Simulation summary

Formula; Functional; Remark; Length of the breaking C-O bond in the transition state [Å]; TS imaginary mode frequency with a frozen slab (absolute value) [cm-1]; q_ads(TS), net Bader charge [e]; ΔE_ZPE‡ for the forward reaction [eV]
reaction CO* → C* + O* on Si-terminated tetragonal MoSi2(112); rev-vdW-DF2; the surface itself rearranges; 1.83; 429; -2.65; -0.06